DFT results

crystal  space group  system  observed  method  remark  result
Sm3Si6N11  P4bm  -  -  r²SCAN shifted to the HSE06 gap  4f levels left out  direct absorption onset at α = 1 μm⁻¹ 4.62 eV; computed offset of the absorption onset above the band gap 0.43 eV; direct absorption onset at α = 10 μm⁻¹ 4.81 eV; absorption coefficient at 589 nm from direct transitions 0.00 per μm; ideal solar conversion efficiency of a 0.5 micron thick PV cell without phonon-assisted absorption 0.0 %
Mg2NiAuN  P4/mmm  -  -  r²SCAN  -  Ni-projected spin moment magnitude from a calculation with spin-orbit coupling 0.50 Bohr magnetons; N-projected spin moment magnitude from a calculation with spin-orbit coupling 0.19 Bohr magnetons
C7H4N2O2Se  P21  -  -  r²SCAN+rVV10  -  G 5.7 GPa; elastic modulus (E) 15.0 GPa; negative ratio of transverse to axial strain 0.32; density ρ 2.03 g/cm3; B 13.0 GPa; universal elastic anisotropy (A_U) 2.6
Ru2AlB2  I4/mmm  -  -  r²SCAN  -  small-sphere absorption in water over the 400–700 nm range 8.9 μm²/μm³; small-sphere absorption in water over the 700–1350 nm range 12 μm²/μm³
C4H12I4PtS2  P21/c  -  -  r²SCAN+rVV10  -  average Bader volume per Pt atom 18.1 Å^3; average Bader volume per C atom 10.4 Å^3; average Bader volume per H atom 6.1 Å^3; average Bader volume per S atom 18.6 Å^3; average Bader volume per I atom 44.0 Å^3
CaEu(OH)2Cl2  P3m1  -  -  r²SCAN shifted to the HSE06 gap  -  static index of refraction (electronic only) 1.73; electronic contribution to the dielectric constant 2.99; n(589 nm) 1.78; birefringence in the long-wavelength limit 0.044; birefringence at a wavelength of 589 nm 0.069; constringence 16
Eu2BiH  P4/nmm  -  -  HSE06  -  computed smallest direct band-gap energy E_g,dir 0.55 eV
kusachiite (Bi2CuO4)  -  -  -  r²SCAN shifted to the HSE06 gap  -  direct absorption onset at α = 1 μm⁻¹ 3.35 eV; computed offset of the absorption onset above the band gap 0.25 eV; direct absorption onset at α = 10 μm⁻¹ 3.39 eV; absorption coefficient at 589 nm from direct transitions 0.00 per μm; ideal solar conversion efficiency of a 0.5 micron thick PV cell without phonon-assisted absorption 1.7 %
CoV5(PO4)6  P1  -  -  r²SCAN+U  -  average Bader volume per Co atom 9.0 Å^3; average Bader volume per V atom 8.3 Å^3; average Bader volume per P atom 2.8 Å^3; average Bader volume per O atom 14.8 Å^3
UOs3  Pm-3m  -  -  r²SCAN  -  CIELAB lightness L* 81; a* value 2; b* coordinate in CIELAB colour space -2; C* 3
Sr2CoWO6  C2/m  -  -  r²SCAN+U shifted to the HSE06 gap  -  index of refraction at 56° to the a-axis for a wavelength of 589 nm 2.22; index of refraction along b at a wavelength of 589 nm 2.23; refractive index n for 589 nm light polarised at 21° to the c axis 2.23
Mg4ScS5  I4/mmm  -  -  r²SCAN  -  computed energy gap 0.00 eV
MnZn3  P63/mmc  -  -  r²SCAN  -  magnetic moment 0.89 μ_B/atom
TaV2O6  Amm2  -  -  r²SCAN+U  -  G 111 GPa; elastic modulus (E) 283 GPa; negative ratio of transverse to axial strain 0.28; density ρ 6.55 g/cm3; B 212 GPa; universal elastic anisotropy (A_U) 0.93
TlTiO(PO4)  Pnna  -  -  r²SCAN shifted to the HSE06 gap  -  real part of the refractive index for E ∥ a at 589 nm 2.07; index of refraction along b at a wavelength of 589 nm 2.15; RI at 589 nm (along c) 2.11
Mg14NbGa  Amm2  -  -  r²SCAN  -  Nb-site V_zz 1.42 ×10²¹ V/m²; asymmetry parameter of the electric field gradient at Nb 0.28; abs(C_Q) for Nb 11.0 MHz; Nb NQR frequency ν_NQR (highest line) 1.82 MHz; Ga-site V_zz -7.49 ×10²¹ V/m²; asymmetry parameter of the electric field gradient at Ga 0.06
h-BN  P63/mmc  -  band gap 5.9 eV (h-BN, approximate)  HSE06  -  computed energy gap 4.87 eV
Ti6Ga2P  P-62m  -  -  r²SCAN  -  enthalpy of formation -0.71 eV atom⁻¹
Tl2GaPaF8  I-4m2  -  -  r²SCAN  -  d_NN(Pa–F) 2.22 Å; d_NN(Ga–F) 2.75 Å; d_NN(Tl–F) 2.79 Å
Nb3MnFe8  R3m  -  -  r²SCAN  -  slope of ln(magnetic moment) vs. ln(volume) 1.09; B 169 GPa
ordered Mg0.5Zn0.5Au2Al  R-3m  -  -  r²SCAN  -  unscreened plasma frequency 7.87 eV; square root of the mean-square Fermi velocity 13.5 ×10⁵ m/s; interconnect figure of merit ρλ 11.0 ×10⁻¹⁶ Ω m²; smallest principal plasma frequency 7.86 eV; largest principal value of ω_p 7.89 eV; ρ_0λ along the best axis 11.0 ×10⁻¹⁶ Ω m²
ordered YTe0.5Se0.25S0.25  P2/m  -  -  r²SCAN+rVV10  -  intensity reflection coefficient at 450 nm 25 %; intensity reflection coefficient at 550 nm 41 %; intensity reflection coefficient at 633 nm 49 %; intensity reflection coefficient at 650 nm 51 %
Sb16S3  R-3m  121Sb Mössbauer spectrum  -  r²SCAN+rVV10  -  average Mössbauer isomer shift (IS) referenced to InSb -3.28 mm/s
Mg3Ni2RhIn3  P-62m  -  -  r²SCAN  -  electronic DOS at the Fermi energy 0.45 per eV per atom
BaGaAs  P3m1  -  -  HSE06  -  computed smallest direct band-gap energy E_g,dir 0.96 eV; computed SOC-corrected band gap 0.44 eV
mangangordonite (MnAl2(PO4)2(OH)2·8H2O)  -  -  -  HSE06  -  computed energy gap 5.32 eV
YMnAl3  Pnma  -  -  r²SCAN  -  bulk modulus K 78 GPa
CdBr2·2H2O  C2/m  -  -  r²SCAN+rVV10 shifted to the HSE06 gap  -  static index of refraction (electronic only) 1.75; electronic contribution to the dielectric constant 3.05; n(589 nm) 1.78; birefringence in the long-wavelength limit 0.130; birefringence at a wavelength of 589 nm 0.143; constringence 34
NbIrSi  P21/m  -  -  r²SCAN  -  average Nb Bader charge 1.32 e; average Ir Bader charge -1.66 e; average Si Bader charge 0.34 e
Hf4GaSnC2  P-6m2  -  -  r²SCAN  -  d_NN(Hf–C) 2.27 Å; d_NN(Hf–Ga) 2.92 Å; d_NN(Hf–Sn) 3.06 Å
Sr2Ag4In3  Cmce  -  -  r²SCAN  -  ε_2 at 0.5 eV excluding the intraband (Drude) term 105; ε_2 at 0.75 eV excluding the intraband (Drude) term 67; ε_2 at 1 eV excluding the intraband (Drude) term 41; ε_2 at 1.25 eV excluding the intraband (Drude) term 32; ε_2 at 1.5 eV excluding the intraband (Drude) term 20; ε_2 at 2 eV excluding the intraband (Drude) term 12
AgZn2InTe4  I-42m  -  -  r²SCAN+rVV10  -  convex hull distance ΔE_hull 10 meV atom⁻¹; cohesive energy (E_coh) 2.82 eV atom⁻¹; density ρ 5.85 g/cm3; DFT+SOC formation energy -0.412 eV atom⁻¹